Simulation summary

[r²SCAN (VASP)] CdSe (space group P63mc), O substituting for Se at the I2 intrinsic stacking fault on (0001), q = 0 (remark: not checked against measurements): segregation energy at the site closest to the fault plane (negative = bound) = 0.022 eV, segregation energy at the lowest-energy site near the fault (negative = bound) = -0.002 eV, change in the fault energy per 1% of sites (of the Se sites, estimated for a dilute random solution) = 0.2 mJ/m²
[DD-RSH-CAM] rhombohedral LaAlO3 (space group R-3c), nitrogen interstitial defect (remark: a lower state may be missing; r2SCAN misplaces the host's 4f levels; the host's gap may be too wide; this method missed its lab check): ε(+3/+2) − E_v = 2.00 eV, E_c − ε(+3/+2) = 4.42 eV, ε(+2/0) − E_v = 2.55 eV, E_c − ε(+2/0) = 3.87 eV, ε(0/-1) − E_v = 3.52 eV, E_c − ε(0/-1) = 2.89 eV
[r²SCAN] Nb2N (space group P-31m), vacancy-mediated migration of zinc, Nb-substitutional, in a pair with V_Nb, rich limits at Δμ_i = 0 or zero vacancy formation energy, whichever is reached first, without other compounds (remark: this method missed its lab check; diffusion in real samples may be far faster): diffusion activation energy at the equilibrium vacancy concentration under Nb-rich conditions = 5.86 eV, diffusion activation energy at the equilibrium vacancy concentration under N-rich conditions = 4.28 eV
[HSE06-D3(BJ)//r²SCAN+rVV10] GaN (0001) slab carrying 0.75 Cl per top Ga, ligand transfer Cl* + Hhfac → hfac* + HCl, which hands hfac to a top Ga atom (originally bonded to 3 N and 2 Cl), simulation cell with a 1.05 nm² cross-section parallel to the surface (remark: r2SCAN+rVV10 missed its lab check on barriers; a higher saddle may lie on the way; a lower path may exist; the polar slab has an unscreened field): ΔE‡ relative to the adsorbed state = 1.39 eV, transition-state energy relative to the separated reactants = 0.95 eV
[r²SCAN+rVV10] otherwise bare Ge(001)-(2×1), reaction SiH2Cl* → SiHCl* + H* (decomposition of an adsorbed fragment; the group's H moves to a surface Ge atom that is three or more bonds from its site, and its Si atom bonds to a surface Ge atom that is two bonds from its site) at the two atoms of one dimer (Ge-SiH2Cl and Ge-Cl), cell cross-section 2.56 nm² parallel to the surface (remark: this method missed its lab check on barriers; a higher saddle may lie on the way; a state with two lone dangling bonds may have a lower, spin-polarized form; other bonds change too; the reference surface relaxed to a lower form): activation barrier = 1.32 eV, energy barrier of the reverse step = 1.01 eV
[harmonic transition-state theory on r²SCAN+rVV10//rev-vdW-DF2] the reaction Ru(Me-amd)(CO)2* → Ru(CO)2* + Me-amd* on Al/Ru-terminated RuAl(110), Me-amd: N,N'-dimethylacetamidinate (remark: the same calculation in rev-vdW-DF2 missed its lab check on barriers; only an estimate, as no saddle converged; the slab's lower magnetic state isn't used): log10 of the rate constant of the forward reaction in s⁻¹ at 200 °C = 4.2, log10 of the rate constant of the forward reaction in s⁻¹ at 300 °C = 5.7, log10 of the rate constant of the forward reaction in s⁻¹ at 400 °C = 6.8, log10 of the reverse rate constant in s⁻¹ at 300 °C, per site at unit coverages = 5.5
[LDA + Kubo-Greenwood on PBEsol geometries] Ni3Si (space group Pm-3m), anti-site disordering, LRO parameter S = 0.74 (S = 1 ordered, S = 0 random), ferromagnetic starting moments, static lattice, direction-averaged, two-current model with spin channels in parallel (remark: not checked against measurements; spin mixing could raise it; unreliable and perhaps mostly an artifact, as the method gives even the perfect crystal a sizable resistivity; the host has few or slow carriers, so it may be off severalfold): residual resistivity ρ_0 = 125 μΩ·cm
[HSE06+rVV10 on r²SCAN+rVV10 geometries] Nb adatom on free-standing 1L 1H-MoSe2 with a V_Mo + 3V_Se defect complex of adjacent sites, cut from the upper face (remark: not checked against measurements; leaving the opening costs more): energy barrier for penetration through the sheet from above, measured from the landing site = 0.20 eV, out-of-plane diffusion barrier across the sheet from the bottom side, from the landing site = 0.16 eV
[LAK on r²SCAN geometries] amorphous In-Ga-O with In:Ga = 1:5, O atom (bonded to 2 In and 1 Ga at 1.85 to 2.27 Å), pristine, quenched model 3 (remark: such values missed their lab check; a learned potential made the glass): nuclear quadrupole coupling constant C_Q of ¹⁷O = 4.49 MHz
[r²SCAN-D4//ωB97X-D3(BJ)] gaseous PtHMe(cod), name: (1,5-cyclooctadiene)hydrido(methyl)platinum (remark: not checked against measurements; the ion is at best metastable): vertical photodetachment energy of the anion = 0.26 eV
[optB88-vdW//rev-vdW-DF2] the reaction O2* → 2 O* on Rh(211) precovered with 7.5 O per nm², 1.07 nm² cell (remark: the same calculation in rev-vdW-DF2 missed its lab check on clean surfaces' barriers; the layer rearranges into a higher form than its reference, and a lower one may exist; no saddle, as the path falls straight to the products): highest energy on the proposed pathway, referenced to products adsorbed on separate slabs = 1.43 eV
[ωB97M-V/SMD//B3LYP-D4 with no outer waters] [Au(NO3)2]− in water, linear, singlet, ligand bound by 2 O; ligand, in any protonation state: nitrate: Wiberg index of the gold–oxygen bond to the ligand = 0.33